{"compound": "hydrogenated amorphous silicon, with 10% H (modelled as H12Si108)", "system": "reaction Si-Si + H2S → Si-SH + H-Si of one molecule with one Si-Si bond, at one 2.29 Å bond picked as typical, with the attacked Si bonded to 1 H and 3 Si, and the leaving Si to 4 Si at angles of 103°, 113° and 123° to the bond", "method": "PBE0-D3(BJ) on r²SCAN+rVV10 geometries", "remark": "barely checked against measurements; a learned potential made the glass; probably about 0.2 eV too low, to judge by coupled cluster on molecules; the attacked bond doesn't fully break", "ΔE‡ relative to the molecule's lowest minimum beside the bond [eV]": 1.39}
{"compound": "HfO2", "space_group": "Pca21", "system": "Ti on Hf's site next to Y on Hf's site, charge 0, spin 1/2, about C1 symmetry, nucleus: O with 1 Ti at 1.88 Å, 1 Hf at 2.22 Å and 1 Y at 2.55 Å, 2.25 Å from the atom with the most spin", "method": "HSE", "remark": "a lower, rearranged state exists; the electron may be partly the host's own", "N_p↑ − N_p↓ in the atom's PAW sphere [electrons]": 0.322}
{"compound": "amorphous TiSi2O6", "system": "one H2O molecule, at one cell's bottleneck, in a ring of 5 Ti, 7 Si and 12 O atoms, centred 1.82 Å from the nearest atom of the undisturbed glass, closest contact H to O 2.02 Å", "method": "PBE0-D3(BJ) on r²SCAN+rVV10 geometries", "remark": "not checked against measurements; a learned potential made the glass; one of the path's saddles is unconfirmed, so the barrier may be too low; a lower path may be missing", "bottleneck energy of the easiest permeation path through the glass, relative to the permeant in vacuum [eV]": 0.00, "E_a for diffusion (highest transition state on the easiest route through the glass vs. the most stable site) [eV]": 0.85}
{"compound": "WC", "space_group": "P-6m2", "system": "Zn on C's site, rich limits set by the pure elements or spontaneous vacancies, ignoring other compounds", "method": "optB86b-vdW on r²SCAN geometries", "remark": "not checked against measurements", "Zn impurity formation energy in the W-rich limit, referenced to bulk Zn [eV]": 6.19, "Zn impurity formation energy in the C-rich limit, referenced to bulk Zn [eV]": 6.68}
{"compound": "(Na, B)-codoped ZnO in the rocksalt structure (4.17% and 4.17% of cation sites, respectively)", "system": "no applied stress, one SQS realization with cell contents Zn44Na2B2O48", "method": "LDA", "remark": "the same calculation in r2SCAN+rVV10 missed its lab check", "total energy relative to the wurtzite structure [meV per formula unit]": 210.9}
{"compound": "bond cleavage in Si3H8* giving SiH3SiHSiH3* + H* on Si-terminated C54-TiSi2(111) after preadsorption of 15.4 F atoms nm⁻²", "system": "A = 1.36 nm²", "method": "harmonic transition-state theory on rev-vdW-DF2", "remark": "this method missed its lab check on clean surfaces' barriers; the surface itself rearranges; the layer rearranges into a lower form than its reference; an adsorbed state may be short-lived; it may split as it lands; the layer has a lower arrangement that the search missed; counts from the reactant's rearranged layer; the top may be too high, as its layer is in a higher form than the reactant's; may include a further rebuilding of the surface", "200 °C forward rate constant, log10(k/s⁻¹)": -13.7, "300 °C forward rate constant, log10(k/s⁻¹)": -9.2, "400 °C forward rate constant, log10(k/s⁻¹)": -6.0}
{"compound": "cubic Y2O3", "space_group": "Ia-3", "system": "Hf on Y's site next to Zr on Y's site, charge +1, spin 1/2, on the Y site with 6 O at a mean 2.28 Å and the Y site with 6 O at a mean 2.28 Å, about C1 symmetry, nucleus: Zr with 6 O at 2.11 to 2.26 Å, part of the defect and with the most spin", "method": "HSE", "remark": "not checked against measurements", "quadrupolar coupling constant of ⁹¹Zr [MHz]": -26.5, "asymmetry parameter of the electric-field-gradient (EFG) tensor": 0.68}
{"compound": "nitrogen substituting for oxygen near the interface of amorphous SiO2 on amorphous InGaZnO4", "system": "2.5 Å into the amorphous InGaZnO4 from interface 1, at a site bonded to 1 Ga + 1 In + 1 Zn, Fermi level at the VBM of amorphous InGaZnO4, against N2 molecules and O2 molecules", "method": "HSE", "remark": "one site in one model; includes a wider rearrangement of the stack; not converged with the cell's size; an unsure charge correction; its depth differs with its charge; not checked against measurements", "defect formation energy in charge state +5 [eV]": -4.30}
{"compound": "Ru interstitial in a-Sc2O3", "system": "energetically preferred site of each cell, arithmetic mean over cells", "method": "r²SCAN", "remark": "not checked against measurements; a learned potential made the glass", "(4+/3+) level relative to the valence band maximum [eV]": 1.23, "(3+/2+) level relative to the valence band maximum [eV]": 1.98, "(2+/1+) level relative to the valence band maximum [eV]": 2.26, "(1+/0) level relative to the valence band maximum [eV]": 2.88, "(0/1-) level relative to the valence band maximum [eV]": 3.44}
{"compound": "cubic Sc2O3", "space_group": "Ia-3", "system": "interstitial As, in the lowest form on its migration path", "method": "r²SCAN", "remark": "not checked against measurements", "relaxation volume ΔV_rel of the -1 charge state, Fermi energy at the valence band edge [Å3]": 20.3, "Ω_rel for q = -1 with E_F at the conduction-band minimum [Å3]": 19.0}
{"compound": "gas-phase reaction Hf(MeCp)2(CH3)2 + Si(OH)(CH3)(OSiH3)2 → Hf(OSi(CH3)(OSiH3)2)(MeCp)2(CH3) + CH4", "system": "second reactant: a molecular model of a silanol beside a methyl; surface modeled: a low-k organosilicate", "method": "r²SCAN-D4//ωB97X-D3(BJ)", "remark": "not checked against measurements", "enthalpy of activation at 298 K (singlet pathway, from separated reactants) [kJ mol⁻¹]": -3.0}
{"compound": "α-quartz GeO2", "space_group": "P3121", "system": "Al on Ge's site next to Al on Ge's site, charge -1, spin 1/2, about C1 symmetry, nucleus: Ge with 4 O at 1.71 to 1.76 Å, 3.97 Å from the atom with the most spin", "method": "HSE", "⁷³Ge quadrupolar coupling constant [MHz]": 25.6, "asymmetry parameter of the electric-field-gradient (EFG) tensor": 0.27, "atomic spin population (Voronoi partitioning) [electrons]": 0.000, "d-projected spin magnetization within the atom's PAW sphere [electrons]": 0.001}
{"compound": "Al2O3 film on the As-terminated In0.5Ga0.5As(001) substrate", "system": "As atom (bonded to 2 Ga at 2.52 Å and 2 In at 2.58 to 2.66 Å; 3.0 Å from the defect's centre; 6.8 Å into the In0.5Ga0.5As from the interface) at interstitial H (charge +1; 9.0 Å into the In0.5Ga0.5As from the interface) in a stack", "method": "HSE06 ΔSCF", "remark": "atoms' shifts narrowly missed their lab check; one small model of the interface; the alloy is an ordered stand-in", "As 3d core-level shift relative to the mean binding energy inside defect-free In0.5Ga0.5As [eV]": 0.34}
{"compound": "HfZrO4", "space_group": "Pc", "system": "Ta on Hf's site next to Y on Zr's site, polar orthorhombic phase, Hf and Zr in alternate (001) planes, charge 0", "method": "r²SCAN", "remark": "such values missed their lab check", "initial-state O 1s core-level shift (CLS, binding-energy scale) from pristine bulk for one atom in the shell 3.8 Å from the defect center, higher in value of the shell's 2 site classes [eV]": 0.38, "ΔE_B(O 1s) w.r.t. perfect bulk (initial-state approx., 1 atom, 4.1 Å from defect center) [eV]": -0.20}
{"compound": "bare NiSi(010), in the setting Pnma, whose b is the shortest axis", "system": "Nb atom (in Cl3Nb; bonded to 3 Cl, and to 4 Si and 4 Ni of the surface) of reacted NbCl5 (split into Cl3Nb (on Ni and Si), Cl (on Si) and Cl (on Ni and Si)), coverage 0.89 per nm²", "method": "r²SCAN on r²SCAN+rVV10 geometries", "remark": "the thin slab distorts; the surface is metastable, as it has a lower form; other products may be lower", "Bader charge on Nb in the ground state [e]": 1.34, "Bader charge on core-ionised Nb, counting the hole's positive charge [e]": 0.80, "change in adsorbate Bader electron population from the ground state to the core-hole state (overestimates electron transfer)": 1.48}
{"compound": "bare rutile SnO2(110)", "system": "etch step *SnF2 + HF(g) → *SnF2-F + H (on 1 O) (HF splitting its H-F bond; once the site has reacted with 2 HF), 1.29 nm² cell", "method": "r²SCAN+rVV10", "remark": "sensitive to the slab's thickness", "ZPE correction to the reaction energy (separated reactants → product) [eV]": 0.13}
{"compound": "zinc-blende SiC", "system": "Be substituting for Si, 3C polytype, charge -1, spin 1/2, about C3v symmetry, nucleus: Si with 4 C at 1.88 to 1.89 Å, 3.47 Å from the atom with the most spin, mean of 3 alike", "method": "HSE", "remark": "the isotropic part lacks core polarization", "²⁹Si A-tensor principal component of least magnitude [MHz]": 2.38, "middle principal silicon-29 HFC value by magnitude [MHz]": 3.29, "largest-magnitude principal component of A(²⁹Si) [MHz]": 3.48}
{"compound": "rearranged form of amorphous SiO2 with free OH, then modified (added HCl: 2.8 per nm²)", "system": "recoil ejection of H from the surface, kick along the outward normal to the H atom and not to its ligands, which has 1 H-Cl bond to the surface or its ligands and lies 0.90 Å below the highest atom, 1.45 nm² cell at 0 K", "method": "r²SCAN molecular dynamics", "remark": "not checked against measurements; may be off, as the trajectory didn't conserve energy well; a learned potential made the glass", "threshold recoil energy [eV]": 4.81, "threshold recoil energy divided by the unrelaxed removal energy": 1.03}
{"compound": "the gas-phase oxidative addition Ir(Me-amd)(CO)2 + SiH2Cl2 → IrH(Me-amd)(SiHCl2)(CO)2", "system": "Me-amd: N,N'-dimethylacetamidinate", "method": "transition-state theory with Eckart tunneling on r²SCAN-D4//ωB97X-D3(BJ)", "remark": "the same calculation in ωB97M-V missed its lab check on rates; may be far slower at low pressure", "decadic logarithm of the reaction rate constant in cm³ per molecule per second at 100 °C in the high-pressure limit": -18.5, "decadic logarithm of the reaction rate constant in cm³ per molecule per second at 200 °C in the high-pressure limit": -17.9, "decadic logarithm of the reaction rate constant in cm³ per molecule per second at 300 °C in the high-pressure limit": -17.4, "decadic logarithm of the reaction rate constant in cm³ per molecule per second at 400 °C in the high-pressure limit": -17.1}
{"compound": "Si0.5Ge0.5(100)-(2×1), with one F on each dimer atom", "system": "etch step (*Ge)GeF3 + *Ge-F → *Ge + *Ge + GeF4(g) (GeF4 leaving, with a neighbour's F; once the site has reacted with 2 F2), cell area 1.22 nm²", "method": "rev-vdW-DF2//r²SCAN+rVV10", "remark": "r2SCAN+rVV10 missed its lab check on barriers; a higher saddle may lie on the way; one random arrangement of the alloy; the saddle covers only a later part of the step", "reaction barrier [eV]": 1.30, "overall barrier including desorption (largest rise from any state to a later one) [eV]": 1.30}
{"compound": "clean InAs(110) surface", "system": "etch step *In + *AsH2 + HBr(g) → *In-Br + AsH3(g) (HBr turning AsH2 into AsH3; once the site has reacted with 2 HBr), in-plane cell area of 1.57 nm²", "method": "RPBE//r²SCAN+rVV10", "remark": "not checked against measurements; a higher saddle may lie on the way; a lower path may exist; the saddle covers only a later part of the step; the saddle covers only part of the step", "E(TS) − E(adsorbed products) [eV]": 0.58}
{"compound": "dissociation of adsorbed RuCl2(CO)2 into adsorbed RuCl(CO)2 and Cl on the Al/Ru-terminated RuAl(110) surface", "method": "r²SCAN+rVV10//rev-vdW-DF2", "remark": "the same calculation in rev-vdW-DF2 missed its lab check; the slab's lower magnetic state isn't used", "reaction barrier measured from the adsorbed reactant [eV]": 0.37}
{"compound": "clean GaAs(110)", "system": "F atom (bonded to C; 3.6 Å above the adsorbate-free surface's top heavy atom; one of 3 alike) of intact adsorbed hexafluoroacetylacetone (enol), adsorbed at an areal density of 0.74/nm²", "method": "r²SCAN ΔSCF on r²SCAN+rVV10 geometries", "remark": "its lab check passed, but had no case like this", "F 1s core-level binding energy (CLBE, from the surface's pre-adsorption vacuum level, aligned to one measured peak) [eV]": 692.28}
{"compound": "ZrB2", "space_group": "P6/mmm", "system": "Ca migration by the vacancy mechanism, on Zr's site, paired with a vacancy of Zr", "method": "optB86b-vdW on r²SCAN geometries", "remark": "not checked against measurements; activation energies built on it missed their lab check", "migration barrier within the (001) plane [eV]": 5.62, "upper limit on the migration energy for diffusion in all three dimensions [eV]": 8.24, "peak energy of the highest impurity–vacancy exchange step, measured from the most strongly bound impurity–vacancy pair [eV]": 3.51}
{"compound": "second intermediate in the aqueous cleavage of the Hf-N bond of Hf(OH)3-NHHf(OH)3 (a cluster model of the oxidised surface of a nitride of Hf) by H2O2 (keeping its O-O bond)", "system": "3 further explicit waters, etchant at 1 mol/L, a path on which the metal first binds the new group; at this point: with the bond whole and a new group other than water on the metal", "method": "ωB97M-V/SMD//B3LYP-D4", "Wiberg bond index of the Hf–N bond to the leaving group": 0.47}
{"compound": "intermediate that forms as HF cleaves the Ti–O bond of an aqueous Ti(OH)3-OTi(OH)3 cluster representing TiO2", "system": "1 further explicit water, etchant at 1 mol/L, a path on which the metal first binds the new group; at this point: with the bond whole and a new group other than water on the metal", "method": "B3LYP-D4/C-PCM", "Ti-O bond distance (bond to the leaving group) [Å]": 1.912, "d(Ti–F) of the new bond [Å]": 1.857, "angle between the newly bound group and the leaving group at the reaction center [deg]": 157}
{"compound": "Ge on Si's site near the interface of pseudomorphic Si0.75Ge0.25 on Si(001)", "system": "2.0 Å into the Si from interface 1, at a site bonded to 4 Si, Fermi level at the VBM of Si0.75Ge0.25, against Ge and Si", "method": "HISS", "remark": "one site in one model; not checked against measurements", "defect formation energy in charge state 0 [eV]": 0.01}
{"compound": "bixbyite La2O3", "system": "interstitial Ru", "method": "DD-RSH-CAM", "remark": "a lower state may be missing; this method missed its lab check on levels", "zero-phonon line for electron capture in charge state +3 [eV]": 3.41, "E_rel (e⁻ capture at q = +3) [eV]": 1.09, "mean phonon energy E_ph for capture of an electron by the +3 charge state [meV]": 55, "lower-bound Huang-Rhys factor for capture of an electron by the defect with charge +3": 20.0, "configuration-coordinate crossing-point barrier for electron capture by the +3 charge state [eV]": 1.23, "E_em (radiative e⁻ capture, initial charge +3) [eV]": 2.32}
{"compound": "bilayer of BiTeI (Te-Bi-I from the bottom) midway between AbC AcB and AbC BaC stacking", "system": "bottom-up stacking notation, uppercase anions", "method": "optB86b-vdW", "remark": "not checked against measurements", "ΔV (top vacuum − bottom vacuum) [mV]": -768.7}
{"compound": "hydrogen-terminated silicon (100)-(2×1) with one hydrogen atom at each end of every dimer", "system": "band of the C-C stretch of CH3 bonded to C (mixed with the rock of CH3 bonded to C; the 3rd highest in wavenumber of 3 such; 4 modes per cell) at the reacting site after the step Si-H* + Hf(NEt2)4 → Si-Hf(NEt2)3* + HNEt2, simulation cell of 1.2 nm²", "method": "r²SCAN+rVV10", "remark": "the product may have lower forms", "harmonic vibrational frequency (intensity-weighted average) [cm-1]": 911, "ν̃_harm with H replaced by ²H [cm-1]": 749}
{"compound": "luzonite Ga3AlAs4", "space_group": "P-43m", "system": "interstitial Au, an ordered alloy, with the pure elements as reservoirs", "method": "rev-vdW-DF2 with HSE06 band edges", "remark": "a lower state may be missing; not checked against measurements", "defect formation energy at mid-gap [eV]": 2.51, "thermodynamically stable charge state at E_F = E_VBM + E_g/2 [e]": 1}
{"compound": "beta-Ga2O3", "system": "complex of Ca substituting for Ga and Mg substituting for Ga, most stable configuration of each charge state", "method": "HSEsol", "remark": "the pair may not be bound; not checked against measurements", "relaxation volume ΔV_rel of the -1 charge state, Fermi energy at the valence band edge [Å3]": 16.3, "Ω_rel for q = -1 with E_F at the conduction-band minimum [Å3]": 9.1}